When Hf4C2TeSe (space group R3m) (1 + 1 superlattice) is calculated with MVS, the N(E) within ~0.4 eV of E_F is 0.161 states/eV per atom.

We ran LAK on TaNbGaC (space group Pm) (1 + 1 superlattice) and found that its N(E) within ~0.4 eV of E_F is 0.310 states/eV per atom.